Calculated properties

- Pt₃Co (space group Pmm2): r2SCAN meta-GGA Co-site μ_spin magnitude (incl. SOC) 2.30 μ_B, Pt-site μ_spin magnitude (incl. SOC) 0.31 μ_B, spin contribution to the total magnetic moment with SOC 3.13 μB per formula unit
- Rh₃MnNa₃O₈ (space group R3̄m): HSE06 hybrid DFT max abs(m) in Mn atomic spheres 2.75 μ_B
- KSbS2 (space group C2/c): r²SCAN+rVV10 potassium 3p occupation number per atom 6.0, mean energy of the filled potassium 3p states measured from the valence band edge -13.13 eV, antimony 5s occupation number per atom 1.8, mean energy of the filled antimony 5s states measured from the valence band edge -8.34 eV, antimony 5p occupation number per atom 2.5, sulfur 3p occupation number per atom 4.8
- CuGeO3 (space group R-3): r2SCAN meta-GGA magnitude of C_Q(Ge) 12.6 MHz, highest NQR transition frequency for Ge 1.93 MHz
- Pt2CuSn (space group I4/mmm): r2SCAN meta-GGA ħω_p 7.04 eV, r.m.s. Fermi speed 10.8 ×10⁵ m/s, interconnect figure of merit ρλ 11.2 ×10⁻¹⁶ Ω m², minimum plasma energy ħω_p 5.90 eV, maximum Drude plasma frequency 8.89 eV, best-axis ρλ 7.12 ×10⁻¹⁶ Ω m²
- LiCsTe₂ (space group I4̄2d): r²SCAN+rVV10 imaginary part of the interband dielectric function at 3 eV 2.8, imaginary part of the interband dielectric function at 5 eV 3.4
- Ta10SeS3 (space group P4mm): r²SCAN+rVV10 elastic stiffness constant C11 268 GPa, elastic stiffness constant C12 143 GPa, elastic stiffness constant C13 44.4 GPa, elastic stiffness constant C33 110 GPa, elastic stiffness constant C44 37.9 GPa, elastic stiffness constant C66 111 GPa
- Co₁₁Ho₃B₄ (space group P6/mmm): r2SCAN meta-GGA EFG tensor eigenvalue V_zz for B -0.28 ×10²¹ V/m², asymmetry parameter of the electric field gradient at B 0.00, magnitude of C_Q(B) 0.274 MHz, highest NQR transition frequency for B 0.137 MHz